DFT results

amorphous SiOₓ (x = 1.5) containing one interstitial Y atom, +1 charge state, average over supercells | HSE06 on r²SCAN geometries (remark: not checked against measurements; the glass is a bond-switching model; charge or spin leaves the guest in some cells; a lower path may be missing; the glass settles at the lowest site, which raises the barrier) | energy barrier to migrate 10 Å from the most stable site: 2.44 eV
hydroxylated (-111) surface of monoclinic ZrO2 with 4.5 bridging OH groups per nm², C atom (bonded to H, O and C, and to O of the surface) of intact adsorbed MeCHO, θ = 0.75 nm⁻² | r²SCAN ΔSCF on r²SCAN+rVV10 geometries (remark: its lab check passed, but had no case like this; a bond of the surface opens) | C 1s core ionization energy (relative to the vacuum level of the surface with no adsorbate, calibrated using one experimental peak): 292.50 eV
antimony tritelluride (Sb2Te3) (R-3m), tetradymite structure, uniaxial tension along [10-10], other stresses relaxed | r²SCAN+rVV10 | elastic strain energy per atom under a tensile strain of 1%: 0.6 meV atom⁻¹ | elastic strain energy per atom under a tensile strain of 2.5%: 3.6 meV atom⁻¹ | elastic strain energy per atom under a tensile strain of 5%: 13.7 meV atom⁻¹
reaction Ir(EtCp)(cod)* → Ir(cyclo[CCH2CH2CHCHCH2CH2CH])(EtCp)* + H* on Ir(100), cod: 1,5-cyclooctadiene | harmonic transition-state theory on rev-vdW-DF2 (remark: this method missed its lab check on barriers) | log10 of the forward rate constant in s⁻¹ at 200 °C: 7.8 | log10 of the forward rate constant in s⁻¹ at 300 °C: 8.8 | log10 of the forward rate constant in s⁻¹ at 400 °C: 9.5 | log10 of the fraction of gas-phase collisions with the surface that lead to reaction at 300 °C: 0.0
a single Al adatom at a close-packed step of W(110) | transition-state theory on r²SCAN+rVV10 (remark: this method missed its lab check on barriers; the slab's magnetism may be an artefact) | k_edge per path for hopping along the step foot (T = 25 °C): 2000 s⁻¹ | k_edge per path for hopping along the step foot (T = 100 °C): 150000 s⁻¹ | k_edge per path for hopping along the step foot (T = 250 °C): 2.2e+07 s⁻¹ | k_edge per path for hopping along the step foot (T = 400 °C): 3.4e+08 s⁻¹
interstitial Ag in amorphous ZrSiO4, total charge -1, EF halfway between the band edges, sample mean over cells with the metal at each cell's lowest-energy site | r2SCAN (remark: not checked against measurements; a learned potential made the glass) | incorporation energy with respect to bulk Ag: 3.43 eV | solution energy with a gas-phase Ag atom as reference: 0.56 eV
gas-phase ligand exchange between GaH(C2H5)2 and SiH4 to form GaH2(C2H5) and SiH3CH2CH3 | ωB97M-V//ωB97X-D3(BJ) (remark: not checked against measurements) | molar reaction enthalpy ΔrH at T = 298 K: -12.7 kJ mol⁻¹ | free enthalpy of reaction ΔrG at 100 °C and 1 bar: -22.3 kJ mol⁻¹ | free enthalpy of reaction ΔrG at 200 °C and 1 bar: -25.6 kJ mol⁻¹ | free enthalpy of reaction ΔrG at 300 °C and 1 bar: -29.0 kJ mol⁻¹ | free enthalpy of reaction ΔrG at 400 °C and 1 bar: -32.6 kJ mol⁻¹
amorphous oxide of In and Ga in the atomic ratio 1:2, O atom (neighbours Ga at 1.86 Å (which has 5 O), Ga at 1.90 Å (5 O), In at 2.09 Å (5 O)), melt-quench model no. 8, without defects, 1 eV smearing, energy calibration from the experimental ZnO peak position | r²SCAN with half a core hole (remark: such values missed their lab check; a learned potential made the glass) | O K-edge onset energy (σ = 0.25 Mb): 532.53 eV | O K-edge XAS intensity-weighted average energy (IWAE, 528–548 eV): 539.35 eV | oxygen K-edge absorption peak energy (1st of 5 peaks): 534.2 eV | energy of the 2nd of 5 maxima in the oxygen K-edge X-ray absorption spectrum: 536.4 eV | O K-edge XAS peak energy E_peak (3rd of 5): 540.2 eV | O K-edge XANES peak energy (peak 4 of 5): 542.3 eV
tetragonal (P42/nmc) HfO2 with La on 3.12% of the cation sites and V on 3.12% of the cation sites, stress-free, one quasi-random Hf30LaVO64 cell | HSE06 on r²SCAN+rVV10 geometries (remark: not checked against measurements; the tetragonal cell is distorted, and is tetragonal only on average) | calculated Eg (counting any defect levels): 3.87 eV
zinc blende ZnSe (F-43m), H_i, N↑ − N↓ equivalent to 1 μB at q = 0 and 0 μB at q = -1 | HISS (remark: one charge is never the lowest (negative U)) | mass-weighted displacement ΔQ between charge states 0 and -1: 8.05 amu^½ Å | largest atom displacement on changing charge state, 0/-1: 0.62 Å
hydroxylated (001) surface of monoclinic HfO2 with 7.6 bridging OH groups per nm², N atom (bonded to 2 H and N, and to Hf of the surface; donating an H bond to O) of intact adsorbed N2H4, θ = 0.95 nm⁻² | PBEsol ΔSCF on r²SCAN+rVV10 geometries (remark: its lab check passed, but had no case like this) | N 1s core ionization energy (relative to the vacuum level of the surface with no adsorbate, calibrated using one experimental peak): 405.71 eV
amorphous oxide of In and Zn in the atomic ratio 1:5, Zn atom (bonded to 4 O; to 5 O without the defect; 3.90 Å from the defect) at interstitial H (charge -1; as H on metal; nearest metals Zn at 1.7 Å, Zn at 1.7 Å, Zn at 2.6 Å, In at 2.6 Å and In at 3.3 Å) | r2SCAN (remark: such values missed their lab check; a learned potential made the glass; usually not the lowest form at this charge) | C_Q (e²qQ/h) of ⁶⁷Zn: -14.4 MHz | electric field gradient asymmetry parameter: 0.78
trimolybdenum silicide (Mo3Si) (Pm-3n), Cd_i | r2SCAN (remark: not checked against measurements; it pushes an atom of Si off its site) | heat of solution of Cd from bulk cadmium: 8.38 eV
anatase TiO2 (I41/amd), Mg on Ti's site next to N on O's site, charge 0, spin 1/2, about Cs symmetry, nucleus: Mg with 5 O at 1.95 to 2.09 Å, part of the defect, 2.71 Å from the atom with the most spin | PBEsol on HSE06 geometries | magnesium-25 quadrupole coupling constant eQV_zz/h: 9.79 MHz | spin density integrated over the atom's Voronoi cell: 0.000 electrons
monoclinic gallia, V_Ga-Zr_Ga, charge -2, on the Ga site with 4 O at 1.84 to 1.87 Å, atom: O with 2 Ga at 1.96 Å and 1 Zr at 2.05 Å, 2.0 Å from the defect | r²SCAN ΔSCF (remark: such values missed their lab check) | ΔEB(O 1s) relative to the same site in the perfect lattice: -1.21 eV | O 1s XPS chemical shift vs. the mean of all oxygen sites in the defect-free crystal: -1.43 eV | initial-state term of ΔEB(O 1s) (defective minus perfect crystal, same site): -1.09 eV | final-state contribution to the O 1s core-level shift relative to the same site in the perfect crystal: -0.12 eV
Se vacancy decorated with F near the amorphous Al2O3/monolayer WSe2 interface, 1L-WSe2 side of interface 1, defect-interface separation 1.6 Å | TASK (remark: one site in one model; includes a wider rearrangement of the stack; the same calculation in HSE06 missed its lab check) | E(+1/-1) − Ev, 1L-WSe2: 0.18 eV | E(-1/-2) − Ev, 1L-WSe2: 1.48 eV
the gas-phase dissociation V(OH)(OEt)3 → V(OEt)3 + OH | B2GP-PLYP-D3(BJ)//ωB97X-D3(BJ) (remark: not checked against measurements) | D_0: 4.16 eV
non-polar orthorhombic (Pbcn) HfO2 with Sr on 6.25% of the cation sites and compensating vacancies on 3.12% of the O sites, with the dopants filling adjacent cation planes in turn, normal to the polar phase's c axis, unstrained Hf30Sr2O62 supercell | r²SCAN+rVV10 (remark: not checked against measurements) | energy difference from the polar Pca2_1 phase, E − E(Pca2_1): 85.2 meV per formula unit
nickel monosilicide (NiSi) (Pnma), vacancy-assisted Sc migration, Ni-site species + V_Ni pair, cell setting b < a < c, chemical-potential range cut off by elemental precipitation or spontaneous vacancies, stability against other compounds not imposed | optB86b-vdW on r²SCAN geometries (remark: the same calculation in r2SCAN missed its lab check; an upper bound; diffusion in real samples may be far faster) | diffusion activation energy at the equilibrium vacancy concentration under Ni-rich conditions: 3.37 eV | diffusion activation energy at the equilibrium vacancy concentration under Si-rich conditions: 2.39 eV
the reaction Si3H8* → SiH3SiHSiH3* + H* on Si-terminated C54-TiSi2(111) precovered with 10.3 CH3 per nm², 1.36 nm² cell | harmonic transition-state theory on optB88-vdW//rev-vdW-DF2 (remark: the same calculation in rev-vdW-DF2 missed its lab check on clean surfaces' barriers; the layer has a lower arrangement that the search missed; the surface itself rearranges; the layer rearranges into a lower form than its reference; may include a further rebuilding of the surface; the barrier may be too low, as DFT didn't follow the whole path) | log₁₀ of the reaction probability per gas-surface collision at 300 °C, without blocking by the layer: -14.6
regular Al-O bond in the near-interface region of SiO2 on the polar surfaces of Al0.25Ga0.75N, 0.1 Å into the amorphous SiO2 from interface 1, the metal face, (0001), of Al0.25Ga0.75N against SiO2, total charge 0, reaction: Al-O + H2O → Al-OH + H-O | r²SCAN+rVV10 (remark: one path at one site in one model; may include a change elsewhere in the stack; not checked against measurements) | IS energy referenced to the separated reactants, neutral site and gas-phase H2O: -2.50 eV | apparent reaction barrier measured from the isolated neutral site and gaseous H2O: -0.11 eV | final-state energy relative to the isolated neutral site and gas-phase H2O: -0.26 eV
polar o-HfO2 with 6.25% of the cations replaced by Mg and 3.12% of the O sites left vacant as compensation, coherently strained (111) film, -2% biaxial, disorder represented by one Hf30Mg2O62 quasirandom cell, single ferroelectric domain, 1-axis long, 3-axis parallel to the fluorite-referenced polarization | r2SCAN (remark: not checked against measurements) | e33: -1.09 C/m2 | e31: -0.86 C/m2 | e32: -1.16 C/m2 | e15: -0.06 C/m2 | e24: 0.66 C/m2
α-quartz silicon dioxide (P3_221), S_O-Mg_Si, charge -1, spin 1/2, about C1 symmetry, nucleus: Mg with 3 O at 1.83 to 1.89 Å and 1 S at 2.53 Å, part of the defect, 2.53 Å from the atom with the most spin | r²SCAN on HSE06 geometries | magnesium-25 quadrupole coupling constant eQV_zz/h: 27.1 MHz | spin density integrated over the atom's Voronoi cell: -0.003 electrons
a shorted capacitor of polar (Pca21) Hf0.5Zr0.5O2 (001) between Mo(110) electrodes, 8 cation planes thick, ordered alloy, bcc Mo strained to fit the film, abrupt single-domain model, polarization counted from cubic fluorite, with Pt in place of the metal of the electrode's first plane at its top interface, polarized toward the top interface | r²SCAN+rVV10 (remark: not checked against measurements) | mean out-of-plane polar cation–anion displacement δz in the bulk crystal: 0.29 Å